Computed values

With DFT (r2SCAN), we obtain for an In atom (bonded to 5 O; 3.89 Å from the defect) at an O vacancy (charge +2; the missing O was bonded to 2 In and 1 Zn; nearest metals Zn at 2.3 Å, In at 2.3 Å, In at 2.5 Å, Zn at 3.0 Å and Zn at 3.1 Å) in amorphous In-Zn oxide (In:Zn = 5:1) (remark: not checked against measurements; a learned potential made the glass; without the cell's charged background, about 0.2 eV higher per unit of positive charge; with the core hole its sign may differ) an initial-state In 1s binding-energy shift (relative to its element's mean in the defect-free film) of 0.67 eV and an initial-state In 1s binding-energy shift (relative to the same atom without the defect) of 0.44 eV. With DFT (r2SCAN), we obtain for an In atom (bonded to 5 O; to 6 O without the defect; 2.80 Å from the defect) at an O vacancy (charge +2; the missing O was bonded to 2 In, 1 Ga and 1 Zn; nearest metals Ga at 1.6 Å, Zn at 2.1 Å, In at 2.6 Å, In at 2.8 Å and Zn at 3.4 Å) in amorphous indium gallium zinc oxide with an atomic ratio of In:Ga:Zn = 2:1:2 (remark: not checked against measurements; a learned potential made the glass; without the cell's charged background, about 0.2 eV higher per unit of positive charge; with the core hole its sign may differ) an initial-state In 1s binding-energy shift (relative to its element's mean in the defect-free film) of 0.11 eV and an initial-state In 1s binding-energy shift (relative to the same atom without the defect) of 0.37 eV. With DFT (r2SCAN), we obtain for an In atom (bonded to 5 O; 2.51 Å from the defect) at an O vacancy (charge +2; the missing O was bonded to 3 In and 1 Zn; nearest metals Zn at 2.1 Å, In at 2.4 Å, In at 2.5 Å, In at 3.0 Å and Zn at 3.7 Å) in amorphous In-Zn mixed oxide with a molar In-to-Zn ratio of 2:1 (remark: not checked against measurements; a learned potential made the glass; includes a lasting rearrangement of the glass; without the cell's charged background, about 0.2 eV higher per unit of positive charge; with the core hole its sign may differ) an initial-state In 1s binding-energy shift (relative to its element's mean in the defect-free film) of 0.02 eV and an initial-state In 1s binding-energy shift (relative to the same atom without the defect) of 0.12 eV. Calculations on an In atom (neighbours O at 2.08, 2.10, 2.18 and 2.20 Å; H at 1.76 Å; nearest metal Ga at 2.98 Å; 1.76 Å from the defect) at interstitial H (charge -1; as H on metal; nearest metals In at 1.8 Å, Ga at 2.5 Å, Ga at 2.7 Å, Ga at 2.9 Å and Ga at 3.0 Å) in amorphous In-Ga mixed oxide with a molar In-to-Ga ratio of 1:5 with DFT (r2SCAN) (remark: not checked against measurements; a learned potential made the glass; usually not the lowest form at this charge; without the cell's charged background, about 0.2 eV higher per unit of positive charge; with the core hole its sign may differ) yield an initial-state In 1s binding-energy shift (relative to its element's mean in the defect-free film) of -0.48 eV and an initial-state In 1s binding-energy shift (relative to the same atom without the defect) of -0.80 eV.